zinc-blende GaP [F-43m], Br migration by the interstitial mechanism, path: the lowest for long-range travel, charge +1 | DFT-HSE06 (remark: not checked against measurements) | lowest eigenvalue of the saddle-point elastic dipole tensor relative to the orientation-averaged ground state (positive for lattice expansion) -1.4 eV | middle eigenvalue of ΔP = P_saddle − ⟨P_ground state⟩, with ⟨ ⟩ the average over orientations (positive for lattice expansion) 0.6 eV | maximum eigenvalue of the elastic dipole difference P_saddle − ⟨P_gs⟩, with ⟨ ⟩ the average over orientations (positive = expansive) 8.1 eV
monoclinic ZrO2, C–Al defect pair (C_O–Al_Zr), charge 0, spin 1/2, on the O site with 3 Zr at a mean 2.09 Å, about C1 symmetry, nucleus: O with 3 Zr at 2.10 to 2.19 Å, 2.76 Å from the atom with the most spin | DFT-HSE06 (remark: this charge is never the stable one) | spin-up minus spin-down p occupation in the atom's PAW sphere 0.025 electrons
C [Fd-3m, cubic], S–Al defect pair (S_C–Al_C), charge -1, atom: C with 3 C at 1.51 Å and 1 Al at 1.74 Å, 1.7 Å from the defect | HSE06 ΔSCF on r2SCAN geometries (remark: such values missed their lab check; one k-point can split like atoms by about 0.3 eV) | C 1s core-level shift relative to the perfect crystal -3.05 eV
β-ZrF4(100) plus one ZrF4 formula unit, ligand transfer F* + AlCl3 → Cl* + AlFCl2, which hands Cl to the added Zr atom (originally bonded to 6 F), 1.54 nm² cell | r2SCAN+rVV10 | chlorine-zirconium distance in the transition-state geometry, for the bond that forms 2.58 Å | aluminum-fluorine distance in the transition-state geometry, for the bond that forms 1.93 Å | interatomic Al-Cl distance in the activated complex (bond cleaved by the reaction) 2.37 Å | r‡(F-Zr), shorter of two cleaved bonds 2.16 Å | r‡(F-Zr), longer of two cleaved bonds 2.39 Å | ω_imag at the TS, lower bound on its absolute value 101 cm-1
amorphous InGaZnO4 with 6.9 OH per nm², band of the bend of OH bonded to Ga and In (the highest in wavenumber of 3 such; 2 modes per cell) at the reacting site after the step O-H* + MoO2Cl2 → O-MoO2Cl* + HCl, 1.2 nm² cell | rev-vdW-DF2 (remark: not checked against measurements; one small patch, and a learned potential made the glass; the product may have lower forms) | surface-normal component of the infrared intensity per cell 4.2 km/mol
an extra Ir atom in amorphous AlN, charge -1, Fermi level at mid-gap, mean over cells' lowest sites | HSE06 on r2SCAN geometries (remark: not checked against measurements; a learned potential made the glass) | dissolution energy with respect to a free Ir atom -4.13 eV
β-Si3N4(0001) with 6.0 NH2 and 6.0 NH per nm², band of the N-H stretch of hydrogen-bonded NH2 bonded to Hf and Si (the higher in wavenumber of 2 such; one mode per cell) at the reacting site before the step N-H* + N-Hf(NH2)3* → (N)2Hf(NH2)2* + NH3 (earlier: HfCl4 binds at N-H and loses Cl as HCl, then NH3 replaces the grafted group's Cl with NH2, releasing HCl (three times)), 1.5 nm² cell | DFT-PBEsol (remark: not checked against measurements; rough, from few k-points) | infrared band strength per cell, summed over the two in-plane axes 460 km/mol
first intermediate in the aqueous cleavage of the Si-N bond of Si(NH2)(OH)2-NH2 (a cluster model of silicon nitride) by two HF, 3 further explicit waters, etchant at 1 mol/L, its parts already together, associative path; at this point: adduct | B3LYP-D4/C-PCM | distance between the central Si and the leaving N 1.943 Å | interatomic distance between Si and F in the new bond 1.742 Å | ∠(new ligand–central atom–leaving group) 178 degrees
AlN(10-10) with NH2 and H coadsorbed on all surface Al and N sites, respectively (one per site), reaction N-H* + N-Al(NH2)2* → (N)2Al(NH2)* + NH3 (condensation; following N-H* + AlMe3 → N-AlMe2* + CH4 and then N-AlMe2* + NH3 → N-AlMe(NH2)* + CH4 and then N-AlMe(NH2)* + NH3 → N-Al(NH2)2* + CH4; the grafted Al is bonded to one N and one NH2 of the surface), 0.93 nm² cell | HSE06-D3(BJ)//r2SCAN+rVV10 (remark: not checked against measurements; may be largely strain) | activation energy 0.60 eV | ΔE‡_rev (adsorbed products → TS) 0.28 eV
hydroxylated monoclinic HfO2(-111), with 2.3 terminal OH, 2.3 bridging OH and 2.3 H2O per nm², surface O atom (bonded to H and 2 Hf, and to Ti of the adsorbate; 1.0 Å below the adsorbate-free surface's top heavy atom) beside the adsorbed product of the step O-H* + Ti(OiPr)4 → O-Ti(OiPr)3* + iPrOH, coverage 0.76 per nm² | HSE06 ΔSCF on r2SCAN+rVV10 geometries (remark: its lab check passed, but had no case like this; the product may have lower forms) | BE(O 1s) relative to E_vac of the surface prior to adsorption (single-line experimental calibration) 536.63 eV | ΔBE(O 1s) vs. the substrate peak 1.90 eV
clean Si(100) (p(2×2), buckled dimers), one impact of a neutral 25 eV Kr atom, incident along the normal, aimed at a point 0.1 Å from the highest Si atom, on a line that passes 0.10 Å from Si at the top and 1.82 Å from Si 1.4 Å below the top, slab at 0 K | r2SCAN molecular dynamics (remark: not checked against measurements; one trajectory, not a mean) | kinetic energy retained by the reflected krypton 2.33 eV | energy ratio E_1/E_0 of the scattered Kr projectile 9.3 % | angle between the outgoing direction of the reflected Kr and the surface normal 14 degrees | angle between the incident and final velocities of the scattered Kr 166 degrees
aqueous cleavage of the Si-N bond of SiCl(OH)2-NHSiH3 (a cluster model of nitride with leftover Cl) by HF with HCl, 3 further explicit waters, etchant at 1 mol/L, its parts already together, associative path | B3LYP-D4/C-PCM (remark: this method missed its lab check; ωB97M-V's Si-N barriers are far below those from measured etch rates) | G(top) − G(bottom) at 25 °C for the two points that set the ωB97M-V barrier 43.4 kJ/mol
diffusion of the pair of substitutional Mn and a vacancy on Ru sites along the Σ3 (112)[1-10] symmetric tilt grain boundary in CsCl-type RuAl | RPBE (remark: not checked against measurements) | migration barrier E_m, [1-10] direction 2.18 eV
4-atom Fe cluster on the Pt(111) surface, unreacted with the surface | RPBE (remark: the same calculation in r2SCAN+rVV10 missed its lab check) | flat-lying to heaped or upright conversion energy 0.63 eV
luzonite Ga3AlAs4 [P-43m], Cd on Al's site, an ordered alloy | DFT-r2SCAN | unpaired-electron count n_unp at a net charge of 0 1 | unpaired-electron count n_unp at a net charge of -1 0.0 | μ_Cd in the PAW sphere at defect charge state q = 0 0.03 μB
amorphous Zn2SiO4, reaction Si-O + CH3OH → Si-OCH3 + H-O of one molecule with one Si-O bond, at one 1.58 Å bond picked for a low transition state, with the attacked Si bonded to 4 O, and the leaving O to 1 Si and 1 Zn at an angle of 136° to the bond | transition-state theory on r2SCAN+rVV10 (remark: not checked against measurements; a learned potential made the glass; other bonds change too; includes the molecule's move from another atom, where it may react more easily; rough, as the saddle's unstable mode wasn't resolved; the attacked bond doesn't fully break; a higher saddle may lie on the way; no tunnelling or back reaction) | decadic logarithm of the kinetic prefactor in s⁻¹ with the zero-point vibrational term at 25 °C 13.2 | decadic logarithm of the kinetic prefactor in s⁻¹ with the zero-point vibrational term at 400 °C 12.6 | decadic logarithm of the kinetic prefactor in s⁻¹ with the zero-point vibrational term at 900 °C 12.4
ZnO, vacancy–Ag defect pair (V_O–Ag_Zn), charge +2, spin 1/2, about Cs symmetry, nucleus: Zn with 4 O at 1.96 to 2.01 Å, 3.28 Å from the atom with the most spin, mean of 2 alike | PBEsol on HSE06 geometries (remark: the isotropic part lacks core polarization) | ⁶⁷Zn isotropic hyperfine interaction A_iso -3.65 MHz | axial hyperfine parameter b(⁶⁷Zn) (where A∥ = a + 2b) -0.84 MHz
Al3Ni2 [P-3m1, trigonal], P at an interstitial site, another low site, P takes a site of Al and pushes that atom out, P next to 5 Ni and 4 Al, host Al displaced off the lattice sites, 0.19 Å from the nearest ideal Al site | PBEsol on rescaled r2SCAN geometries (remark: not checked against measurements) | ZPE-uncorrected site energy measured from the r2SCAN-preferred phosphorus site (coordination of 6 Ni and 4 Al, host aluminum displaced off the lattice sites) 0.19 eV
In2O3 in the amorphous phase, O atom (bonded to 3 In; to 4 In without the defect; 2.39 Å from the defect) at an O vacancy (charge +2; the missing O was bonded to 4 In; nearest metals In at 2.1 Å, In at 2.1 Å, In at 2.6 Å, In at 3.0 Å and In at 3.5 Å) | HSE06 on r2SCAN geometries (remark: such values missed their lab check; a learned potential made the glass) | ¹⁷O quadrupole coupling constant (C_Q) 4.67 MHz
NbSi2 [P6_222, hexagonal], C40 structure, in shear on (11-20) along [0001], other stresses relaxed | DFT-r2SCAN (remark: past the first instability in r2SCAN) | lowest Christoffel eigenvalue ρv² over all propagation directions at 21% shear strain -5.2 GPa
the aqueous equilibrium [MoO4]²⁻ + C7H6O3 ⇌ [MoO3(C7H4O3)(H2O)]²⁻, ligand, in any protonation state: salicylate | r2SCAN-D4/SMD//B3LYP-D4 with 12 explicit outer waters (remark: not checked against measurements, and ωB97M-V/SMD's mean absolute error on binding constants is 2.5 log units) | logarithm of the equilibrium constant (log_10 K) at 25 °C 2.0
α-Al2O3, Mn-for-Al substitution, charge +1, spin 3/2, about C3 symmetry | DD-PBE0 on HSE06 geometries | net unpaired spin on all aluminum atoms combined 0.03 electrons | net unpaired spin on all manganese atoms combined 2.99 electrons | net unpaired spin on all oxygen atoms combined -0.02 electrons
amorphous gallium zinc oxide with an atomic Ga:Zn ratio of 2:1, Ga atom (bonded to 4 O; 3.87 Å from the defect) at interstitial H (charge -1; as a hydroxyl; nearest metals Ga at 2.4 Å, Zn at 2.7 Å, Ga at 2.7 Å, Ga at 3.0 Å and Zn at 3.1 Å) | HSE06 on r2SCAN geometries (remark: such values missed their lab check; a learned potential made the glass; metals trap two of the electrons) | C_Q(⁷¹Ga) 14.5 MHz
HfZrO4 [Pc], W on Hf's site next to a vacancy of Hf, polar orthorhombic phase, Hf and Zr in alternate (001) planes, charge -1, spin 1/2, about C1 symmetry, nucleus: Zr with 7 O at 2.03 to 2.30 Å, 4.17 Å from the atom with the most spin | PBEsol on HSE06 geometries (remark: this charge is never the stable one; the isotropic part lacks core polarization) | axial hyperfine parameter b of ⁹¹Zr (defined by A∥ = a + 2b) -4.08 MHz
Si dangling bond with three Si back-bonds in the near-interface region of Si(001) covered by HfSiO4, 0.6 Å into the Si from interface 1, the upper (001) face of Si against HfSiO4, total charge +1, reaction: Si-H + H on an anion → bare Si + H2 | r2SCAN + harmonic transition-state theory (remark: one path at one site in one model; the H2 is bound to the site; only H's modes are counted, with one too many at the saddle; no tunnelling; the same calculation in HSE06 missed its lab check) | reverse-rate isotope ratio, H over D, at T = 125 °C 1.3 | reverse-rate isotope ratio, H over D, at T = 400 °C 1.2
reaction PtCl2(CO)2* + H* → PtCl(CO)2* + HCl* on Si-terminated PtSi(011) (axes b < a < c) precovered with 2.5 H per nm², 1.58 nm² cell | optB88-vdW//rev-vdW-DF2 (remark: the same calculation in rev-vdW-DF2 missed its lab check on clean surfaces' barriers; the barrier may be too high, as the path starts above the reactants' lowest state; the clean surface's value is doubtful) | transition-state energy relative to that on the clean surface, both referenced to the gas phase 0.04 eV
an extra He atom in amorphous TiN, in one cell, at the most stable site, with nearby atoms Ti 2.08, N 2.34, N 2.36, Ti 2.40, Ti 2.53 Å away | DFT-r2SCAN (remark: a learned potential made the glass) | He vibrational frequency (frozen host, lowest of three modes) 288 cm-1 | frequency of the second-lowest of the three helium vibrational modes with the host held fixed 444 cm-1 | ω_max of the three He vibrational modes in the frozen-host approximation 498 cm-1
HCO(ads) → CH(ads) + O(ads) on the Ir(100) surface | optB88-vdW//rev-vdW-DF2 (remark: not checked against measurements) | energy of reaction with all species adsorbed separately -0.23 eV
Ge adatom on Rh(111) | RPBE (remark: the same calculation in r2SCAN+rVV10 missed its lab check on barriers) | ΔE_hop, easy direction 0.191 eV
reaction Ru(C2H5)Cp(CO)2* → Ru(CH3CH)Cp(CO)2* + H* on Ru(10-15) precovered with 8.9 O per nm², 1.69 nm² cell | harmonic transition-state theory on r2SCAN+rVV10//rev-vdW-DF2 (remark: the same calculation in rev-vdW-DF2 missed its lab check on clean surfaces' barriers; the layer has a lower arrangement that the search missed; the layer rearranges into a higher form than its reference, and a lower one may exist; the search may have missed a lower arrangement of the layer; any barrier to entering the layer is left out; may be too fast, as any rise to the separated fragments isn't counted) | base-10 logarithm of the reaction probability per incident gas molecule at 300 °C, if not blocked by the layer 0.0
Co(0001) surface carrying 14.3 adsorbed chlorine atoms per nm², with no termination before adsorption, removal of one surface atom as CoCl2(g), 0.63 nm² cell | RPBE//r2SCAN+rVV10 (remark: not checked against measurements; a rebuilt layer, which a real surface needn't reach; an upper bound; its electronic state is in doubt) | energy of removal at the most favourable site found, using surface ligands where any are needed 0.28 eV
TaN [P-6m2], Mg migration by the interstitial mechanism | DFT-r2SCAN (remark: not checked against measurements) | migration barrier within the (001) plane 3.10 eV | upper limit on the migration energy for diffusion in all three dimensions 4.69 eV | transition-state solution energy of Mg, highest saddle, vs. elemental bulk Mg 13.23 eV